First-principles data

1. 4H-silicon carbide, complex formed by substitutional beryllium on the silicon site and substitutional vanadium on the silicon site, 4H polytype, charge 0, spin 1/2, on the hexagonal site of Si and the quasi-cubic site of Si, about C1 symmetry, nucleus: V with 4 C at 1.85 to 1.97 Å, part of the defect, 4.45 Å from the atom with the most spin: PBEsol on HSE06 geometries (remark: transition-metal guests' couplings missed their lab check) ⁵¹V isotropic HFCC -0.13 MHz, dipolar ⁵¹V hyperfine coupling T (A∥ = a_iso + 2T) 1.86 MHz